DFT results

harmonic transition-state theory on rev-vdW-DF2 gives the reaction Ru(cymene)(tmm)* → Ru(tmm)* + cymene* on Ru(0001) (cymene: p-cymene, tmm: trimethylenemethane) (remark: this method missed its lab check on barriers; DFT didn't follow the whole path; the saddle is mainly another motion than the bond's breaking) a log10(k1/s⁻¹), forward step, T = 200 °C of 4.1, a log10(k1/s⁻¹), forward step, T = 300 °C of 5.6, a log10(k1/s⁻¹), forward step, T = 400 °C of 6.7, a log10 of the site-normalized backward rate constant in s⁻¹ at unit coverages, 300 °C of -20.7 and a log10 of the reactive sticking coefficient at 300 °C of 0.0.
harmonic transition-state theory on RPBE//rev-vdW-DF2 predicts that the dissociation step *Si2 → 2 *Si on the (110) facet of NiAl terminated by both Al and Ni (remark: the saddle has no imaginary mode on a rigid slab) has a log10(k1/s⁻¹), forward step, T = 200 °C of 9.0, a log10(k1/s⁻¹), forward step, T = 300 °C of 9.7, a log10(k1/s⁻¹), forward step, T = 400 °C of 10.2 and a log10 of the site-normalized backward rate constant in s⁻¹ at unit coverages, 300 °C of 13.1.
harmonic transition-state theory on RPBE//rev-vdW-DF2 gives the reaction MoO2(acac)2* + O* → MoO2(CH3C(O)CHC(CH2)O)(acac)* + OH* on Mo(321) (acac: acetylacetonate) (remark: the barrier may be far too high, as the path may not begin at the reactant's lowest pose) a log₁₀(k1/s⁻¹), forward step, per site with θ = 1 for each adsorbed reactant, T = 200 °C of -6.7, a log₁₀(k1/s⁻¹), forward step, per site with θ = 1 for each adsorbed reactant, T = 300 °C of -3.3, a log₁₀(k1/s⁻¹), forward step, per site with θ = 1 for each adsorbed reactant, T = 400 °C of -0.9 and a log10 of the site-normalized backward rate constant in s⁻¹ at unit coverages, 300 °C of -4.4.
harmonic transition-state theory on optB88-vdW//rev-vdW-DF2 predicts that the reaction CH3CHC(O)CHCHCHC* → CH3CHC(O)CCHCHC* + H* on Ir(111) (remark: the same calculation in rev-vdW-DF2 missed its lab check on barriers) has a log10(k1/s⁻¹), forward step, T = 200 °C of 5.5, a log10(k1/s⁻¹), forward step, T = 300 °C of 6.9, a log10(k1/s⁻¹), forward step, T = 400 °C of 7.8 and a log10 of the site-normalized backward rate constant in s⁻¹ at unit coverages, 300 °C of 7.0.
harmonic transition-state theory on r2SCAN+rVV10//rev-vdW-DF2 predicts that the step in which adsorbed CNC(CH3)NC and adsorbed O react to give adsorbed CNC(CH2)NC and adsorbed OH on Rh(111) (remark: the same calculation in rev-vdW-DF2 missed its lab check on barriers; the slab's lower magnetic state isn't used) has a log₁₀(k1/s⁻¹), forward step, per site with θ = 1 for each adsorbed reactant, T = 200 °C of -2.9, a log₁₀(k1/s⁻¹), forward step, per site with θ = 1 for each adsorbed reactant, T = 300 °C of -0.2, a log₁₀(k1/s⁻¹), forward step, per site with θ = 1 for each adsorbed reactant, T = 400 °C of 1.6 and a log10 of the site-normalized backward rate constant in s⁻¹ at unit coverages, 300 °C of 8.6.
harmonic transition-state theory on rev-vdW-DF2 predicts that cleavage of hydrogen from surface-bound SiH3CH3, with SiH2CH3 and H both staying adsorbed, on tetragonal MoSi2(112) terminated by silicon (remark: this method missed its lab check on barriers) has a log10(k1/s⁻¹), forward step, T = 200 °C of 8.4, a log10(k1/s⁻¹), forward step, T = 300 °C of 8.9, a log10(k1/s⁻¹), forward step, T = 400 °C of 9.3, a log10 of the site-normalized backward rate constant in s⁻¹ at unit coverages, 300 °C of 0.6 and a log10 of the reactive sticking coefficient at 300 °C of -3.2.
harmonic transition-state theory on r2SCAN+rVV10//rev-vdW-DF2 gives the elementary step *HCN → *CN + *H on the Si/Ti-terminated (131) facet of TiSi2 (C54 structure, a < b < c) (remark: the same calculation in rev-vdW-DF2 missed its lab check on barriers; the surface itself rearranges) a log10(k1/s⁻¹), forward step, T = 200 °C of 6.8, a log10(k1/s⁻¹), forward step, T = 300 °C of 8.0 and a log10(k1/s⁻¹), forward step, T = 400 °C of 8.9.